Calculated properties

Cu(hfac)(cod) adsorbed on Al-terminated θ-CuAl2(001) precovered with 3.8 CH3 per nm², 1.83 nm² cell, cod: 1,5-cyclooctadiene, hfac: hexafluoroacetylacetonate by rev-vdW-DF2 (remark: the surface itself rearranges; a bond is so stretched that an adsorbate may be little more than its pieces; an adsorbed state may be short-lived; it may split as it lands; the search may have missed a lower arrangement of the layer) -> shortest bond from adsorbate Cu to surface Al 2.45 Å, shortest bond from adsorbate O to surface Al 1.79 Å, shortest bond from adsorbate C to surface Al 2.19 Å, longest Cu-C bond length within the adsorbate 2.31 Å, longest C-C bond length within the adsorbate 1.55 Å, longest O-C bond length within the adsorbate 1.43 Å
α-cristobalite SiO2(101) with 4.9 single silanols per nm², reaction O-H* + VCp2 → O-V(C5H5)* + CpH (first ligand exchange), 1.63 nm² cell by r2SCAN+rVV10 -> Bader charge of the reacting O atom at the transition state -1.51 e, Bader charge of the reacting H atom at the transition state 0.46 e, Bader charge of the reacting V atom at the transition state 1.36 e
In-Ga-Zn oxide (amorphous, 2:1:2 metal atomic ratio), Ga atom (bonded to 5 O; to 4 O without the defect; 3.20 Å from the defect) at an O vacancy (charge 0; the missing O was bonded to 2 In and 1 Ga; nearest metals In at 1.5 Å, In at 2.0 Å, Ga at 2.1 Å, Ga at 3.2 Å and Zn at 3.4 Å) by r²SCAN (remark: not checked against measurements; a learned potential made the glass; with the core hole its sign may differ) -> initial-state Ga 1s binding-energy shift (relative to its element's mean in the defect-free film) -0.31 eV, initial-state Ga 1s binding-energy shift (relative to the same atom without the defect) -0.39 eV
clean GaN(10-10) surface, surface Ga atom (bonded to 3 N, and to O of the adsorbate; 0.1 Å below the adsorbate-free surface's top heavy atom; one of 5 alike) beside reacted W(CO)6 (split into C6O5W (on Ga and N) and O (on Ga)), adsorption density 1.01 nm⁻² by HSE06 ΔSCF on r2SCAN+rVV10 geometries (remark: its lab check passed, but had no case like this; its calibration, in a metal, may not carry over; other products may be lower) -> core-level Ga 2p3/2 binding energy (from the vacuum level of the adsorbate-free surface, calibrated to one measured line) 1122.06 eV
alpha-aluminum(III) oxide (R-3c), complex of a lanthanum-on-aluminum substitution and a vacancy on the oxygen sublattice, charge -1, spin 1/2, about C1 symmetry, nucleus: O with 4 Al at 1.85 to 2.08 Å, 2.95 Å from the atom with the most spin by PBEsol on HSE06 geometries -> isotropic ¹⁷O hyperfine coupling a -27.2 MHz, axial ¹⁷O hyperfine coupling b (A∥ = a + 2b) -3.47 MHz, quadrupole coupling eQVzz/h of ¹⁷O 1.78 MHz, net spin on the atom (in its Voronoi cell) 0.033 electrons
surface reaction in which Ir(cod)(Cp)* and O* give Ir(cyclo[CCH2CH2CHCHCH2CH2CH])(Cp)* and OH* on an Ir(211) slab, cod: 1,5-cyclooctadiene by optB88-vdW//rev-vdW-DF2 (remark: the same calculation in rev-vdW-DF2 missed its lab check; an adsorbate's ring lies on the surface, and has nearly left its metal; the barrier may be far too high, as the path may not begin at the reactant's lowest pose) -> activation barrier from the separately adsorbed reactants 2.43 eV
Mo substituted for one N atom 0.8 Å below the N-terminated ε-TaN(10-11) surface, off-site relaxation of Mo by rev-vdW-DF2 (remark: this method missed its lab check on pure metals) -> substitution energy (Mo taken from solid Mo, N returned to gaseous NH3 minus 3/2 H2) 2.97 eV
oxidation of the Si-Si linkage in Si(SiH3)(OH)2-SiH3 (a molecular model of silicon) in aqueous media with Br2 as the oxidant, oxidation by a one-step mechanism, 1 mol dm⁻³ etchant, 3 explicit water molecules added by LC-ωPBE-D3(BJ)/SMD//B3LYP-D4 (remark: this method missed its lab check) -> Gibbs energy of the reactant complex relative to the separated reactants (25 °C) 22.1 kJ/mol, Gibbs energy of the transition state relative to the separated reactants (2 Si-Br bonds form, Si-Si breaks and Br-Br breaks, 25 °C) 79.1 kJ/mol, Gibbs energy of the product complex relative to the separated reactants (25 °C) -331.9 kJ/mol
HCOOH adsorbed on Rh(111) already carrying 9.9 F adatoms per square nanometre, 1.01 nm² surface supercell by rev-vdW-DF2 (remark: this method missed its lab check on clean surfaces) -> adsorption energy (negative if bound) -1.44 eV
hydroxyl-terminated β-Ga2O3(010), 5.8 terminal OH and 5.8 bridging OH per nm², reaction O-H* + WF6 → O-WF5* + HF (first ligand exchange), surface cell area 1.37 nm² by r2SCAN+rVV10 (remark: this method missed its lab check on barriers; a higher saddle may lie on the way; a lower path may exist; a more strongly bound state lies off this path) -> activation barrier (from the adsorbed state) 0.61 eV
the reaction CH3OH* → CH3* + OH* on Mo(110) precovered with 5.3 Cl per nm², 1.12 nm² cell by harmonic transition-state theory on RPBE//rev-vdW-DF2 (remark: the layer rearranges into a higher form than its reference, and a lower one may exist; a structure isn't fully relaxed; a lower path, on which other bonds change too, may exist) -> log10 of the backward rate constant in s⁻¹ (300 °C, per site at unit coverages) -5.6
β-Si3N4(0001) with 6.0 × 10^14 cm⁻² NH2 and 6.0 × 10^14 cm⁻² NH, etch step (*N)2Si(OH)2 + H2O(g) + NH3(g) → (*N)Si(OH)3 + *NH + NH3(g) (H2O breaking the Si-N back bond, with NH3 as the proton's relay; once the site has reacted with 1 H2O; the site also has a dative bond to *NH2), surface unit cell of 1.50 nm² by ωB97M-V//r2SCAN+rVV10 with a CCSD(T) cluster correction (remark: not checked against measurements) -> co-adsorption energy of both molecules before reaction (negative if bound) -0.92 eV
MgZnO2, Pmc2₁ phase, with 6.25% of Zn replaced by Ce (1.3 × 10^21 cm^-3), ordered alloy, neutral dopants in a periodic supercell, undoped r2SCAN lattice parameters, without SOC by r²SCAN (remark: not checked against measurements; dopant states pin the Fermi level, so the carrier count is an estimate) -> mean energy of the minority-spin Ce f level in the conduction band (above the valence band edge) 5.38 eV, bottom of the minority-spin Ce f level in the conduction band (above the valence band edge) 4.64 eV, top of the minority-spin Ce f level in the conduction band (above the valence band edge) 6.30 eV, filling of the minority-spin Ce f level in the conduction band 0.0 %, share on Ce of the minority-spin Ce f level in the conduction band 81 %
polar orthorhombic hafnium(IV) oxide (Pca21), complex of a silicon-on-hafnium substitution and an yttrium-on-hafnium substitution, charge 0, spin 1/2, about C1 symmetry, nucleus: Hf with 7 O at 1.99 to 2.24 Å, 1.99 Å from the atom with the most spin by r2SCAN on HSE06 geometries (remark: a lower, rearranged state exists; the electron may be partly the host's own) -> net spin on the atom (in its Voronoi cell) -0.013 electrons
gold (Fm-3m), Si solute by RPBE on r2SCAN geometries (remark: the same calculation in r2SCAN missed its lab check on differences between solutes; this route is in doubt) -> equilibrium activation energy of diffusion by vacancies, from its most stable site 0.18 eV
bixbyite In2O3 (Ia-3), interstitial N, net spin 2 μB at charge +1 and 1 μB at charge 0 by DD-r2SCAN -> mass-weighted displacement ΔQ between the charge states (+1/0) 2.60 amu^½ Å, largest displacement of an atom between the charge states (+1/0) 0.14 Å